DFT results

[r2SCAN+rVV10] BaCu2GeTe4 (P3121, #152): net spin moment = 0.00 μ_B/atom
[r2SCAN+D4] Y2Hg9Ge4F24 (P-1, #2): color coordinate b* = 10, lowest principal plasma energy = 0.00 eV, middle principal plasma frequency normalised by the highest = 1, solar absorptance αs (flat surface) = 48 %, plasmonic FOM (−Re ε/Im ε) at 633 nm = 1.00, reflectivity at 633 nm = 49 %
[r2SCAN+U] erbium copper oxide ErCuO2 (P63/mmc, #194): density = 7.35 g cm⁻³, ΔE vs. competing phases = 21 meV atom⁻¹
[a learned potential, harmonic, on a structure that the potential relaxed and DFT didn't] osmium boride OsB (P-6m2, #187): lowest Γ-point optical phonon frequency from a machine-learned potential (negative if imaginary) = 578 cm-1, highest zone-centre mode wavenumber from an ML force field neglecting LO/TO splitting = 582 cm-1, lowest phonon frequency at cell-doubling wavevectors from a machine-learning potential (negative if imaginary) = 128 cm-1, frequency of the most unstable phonon mode with a machine-learned interatomic potential (negative, or 0 if all modes are stable) = 0 cm-1, upper limit of the phonon spectrum predicted by an ML potential = 758 cm-1, MLIP-predicted mean phonon wavenumber = 392 cm-1